First-principles data

compound & case & theory & spin density integrated over the atom's Voronoi cell [electrons] \\
\hline
diamond cubic elemental silicon & interstitial cobalt atom, charge +1, spin 1, about Td symmetry, nucleus: Co with 10 Si at 2.42 to 2.74 Å, part of the defect and with the most spin & r2SCAN on HSE06 geometries & 1.637 \\